Simulation summary

At the HSE06 level, Ga_W defect in a free-standing 2H-WSe₂ monolayer (remark: a lower bound, as the guest's own compounds aren't counted; not checked against measurements) shows a formation energy when neutral (W-rich, with Ga from solid Ga) of 3.89 eV and a formation energy when neutral (Se-rich, with Ga from solid Ga) of 1.95 eV.

According to PBE0-D3(BJ), the gas-phase reaction HfH4 + H2S → HfH3(SH) + H2 (remark: not checked against measurements; the reactants first form a complex; the barrier from the reactants' complex may be much higher) has an activation enthalpy at 298 K (one step, from separated reactants) of -36.3 kJ/mol and an activation entropy at 298 K and 1 bar (one step, from separated reactants) of -112 J/(mol K).

At the rev-vdW-DF2 level, C2H2 adsorbed on bare NiSi(010), in the setting Pnma, whose b is the shortest axis (coverage 0.89 per nm², intact) (remark: the thin slab distorts; the surface is metastable, as it has a lower form) shows a shortest bond from adsorbate C to surface Si of 1.88 Å.

At the RPBE + dilute-defect thermodynamics level, Al4Ca (I4/mmm) (0.2 at.% excess Ca) (remark: the same calculation in r2SCAN missed its lab check on diffusion in compounds) shows an effective activation energy at 300 °C of diffusion by the Al vacancy, formation plus migration (along c) of 0.47 eV, an effective activation energy at 300 °C of diffusion by the Ca antisite-vacancy pair, formation plus migration (along c) of 2.08 eV and an effective activation energy at 300 °C of diffusion by the Al interstitial, formation plus migration (along c) of 2.67 eV.

At the DLPNO-CCSD(T)/CBS//B3LYP-D4 plus ωB97M-V/SMD solvation level, Si-Si oxidation in the SiH₂(OH)-SiF₃ silicon cluster model by H₂O₂(aq) (3 additional explicit water molecules, 1 M etchant, stepwise oxidation) (remark: this method missed its lab check) shows a Gibbs energy of the reactant complex relative to the separated reactants (25 °C) of 28.8 kJ/mol, a Gibbs energy of the first transition state relative to the separated reactants (Si-O forms and H transfer, 25 °C) of 36.8 kJ/mol, a Gibbs energy of the intermediate relative to the separated reactants (with the bond whole, 25 °C) of 36.1 kJ/mol, a Gibbs energy of the second transition state relative to the separated reactants (Si-O forms, Si-Si breaks, O-O breaks and H transfer, 25 °C) of 54.4 kJ/mol and a Gibbs energy of the product complex relative to the separated reactants (25 °C) of -557.1 kJ/mol.

According to r2SCAN+rVV10, a free-standing ZrO₂ slab (parent phase: tetragonal P42/nmc, orientation: (110), cation layers: 6) (indexed using lattice parameters 3.6, 3.6 and 5.2 Å, 2×1 simulation cell, nothing adsorbed, symmetry-restricted geometry) (remark: the same calculation in HSE06 missed its lab check; keeps its phase only while its symmetry is held; the k-mesh can miss a band edge) has an ionisation energy (from the bulk band edge, mean of both faces) of 8.49 eV.

According to DD-PBE0, N on O's site in amorphous In-Ga-Zn oxide (In:Ga:Zn = 5:1:6) (at an O site originally bonded to Zn at 2.02 Å, In at 2.14 Å, Zn at 2.24 Å, In at 2.36 Å, Fermi level at the conduction band minimum, against ½N2 and ½O2) (remark: a learned potential made the glass; not checked against measurements, and a related check on crystals missed; one site in one model) has a formation energy (charge +1) of 5.00 eV and a formation energy (charge -1) of 3.85 eV.

According to r2SCAN+rVV10 on rev-vdW-DF2 geometries, an ordered monolayer of the phosphonic acid C11H25O4P (R-PO(OH)2 → RPO3H* + H*, R = 11-hydroxyundecyl, H* on a surface anion) on bare α-Al₂O₃(0001) slab (1-molecule cell, 5.11 molecules/nm²) (remark: not checked against measurements; protons moved, so the layer isn't quite the equation's product; includes a rearrangement of the surface) has a reaction energy per molecule (from the uncoated surface and the gas, negative if favourable) of -4.64 eV.

At the RPBE//r2SCAN+rVV10 level, the reaction Te (adatom) + As (top layer) → Te (top layer) + As (adatom) (an adatom's exchange into the top layer) on bare GaAs(110) surface (periodic surface cell, 1.35 nm²) (remark: not checked against measurements; a spin crossing wasn't calculated; its electronic state is in doubt) shows an activation barrier of 0.99 eV and a reverse barrier of 0.90 eV.

At the r2SCAN with spin–orbit coupling + Boltzmann transport with a constant mean free path level, MnP-type WP (r2SCAN-optimized geometry with lattice parameters b < a < c) (remark: the same calculation in r2SCAN missed its lab check; so anisotropic that a polycrystal's value can lie far from the mean) shows an apparent carrier density from the size of the mean Hall coefficient at 295 K of 2.65 ×10²² cm⁻³ and a Hall mobility at 295 K per nm of mean free path of 1.33 cm²/(V s).

At the r2SCAN-D4//PBE0-D3(BJ) level, the gas-phase reaction AlH2(CH3CH(CH3)O) → AlH2(CH3) + CH3CHO (remark: not checked against measurements) shows a reaction enthalpy at 298 K of 175.6 kJ/mol.

At the harmonic transition-state theory on rev-vdW-DF2 level, the surface reaction Ti(NH₂)Cl₄_ads → Ti(NH₂)Cl₃_ads + Cl_ads on TiN(100), N/Ti termination (remark: this method missed its lab check on barriers) shows a log10 of the forward rate constant in s⁻¹ (200 °C) of 5.4, a log10 of the forward rate constant in s⁻¹ (300 °C) of 6.7, a log10 of the forward rate constant in s⁻¹ (400 °C) of 7.6 and a log10 of the backward rate constant in s⁻¹ (300 °C, per site at unit coverages) of 0.2.

At the optB88-vdW//r2SCAN+rVV10 level, AlCl3 adsorbed on a full inhibitor layer of (dimethylamino)trimethylsilane (bound by SiMe3(NMe2) → SiC5H14N* + ½ H2; 1.9 per nm²), less one molecule per cell, on clean Ru(0001) (simulation cell cross-section 1.57 nm²) (remark: not checked against measurements) shows a molecular adsorption energy (negative if bound) of -2.62 eV.

At the transition-state theory on HSE06-D3(BJ)//r2SCAN+rVV10 level, the ligand transfer O* + NbF5 → O-NbF4* + F*, which hands F to a top Hf atom (originally bonded to 5 O) on clean amorphous HfO₂ surface (1.19 nm^2 surface supercell) (remark: not checked against measurements; a higher saddle may lie on the way; a ligand has nearly transferred in the adsorbed state; one patch of a glass that a learned potential made) shows a log10 of the rate constant of crossing the barrier in s⁻¹ (from the adsorbed state, 150 °C) of 8.8, a log10 of the rate constant of crossing the barrier in s⁻¹ (from the adsorbed state, 250 °C) of 9.6 and a log10 of the rate constant of crossing the barrier in s⁻¹ (from the adsorbed state, 350 °C) of 10.1.

At the RPBE-D3//r2SCAN+rVV10 level, GaEt3 adsorbed on bare β-Ga2O3(010) (coverage 0.73 per nm², reacted: split into GaC4H10 (on O) and C2H5 (on Ga), 1 Ga-C bond opened) (remark: not checked against measurements; the surface is metastable, as it has a lower form; other products may be lower) shows a reactive adsorption energy from the gas (negative if exothermic) of -3.07 eV.

At the rev-vdW-DF2 with HSE06 band edges level, boron at an interstitial site in rhombohedral MoS₂ (atoms exchanged with reservoirs of the pure elements) (remark: a lower state may be missing; not checked against measurements) shows a formation energy with Fermi level in mid gap of 3.20 eV and a most stable charge with Fermi level in mid gap of -1 e.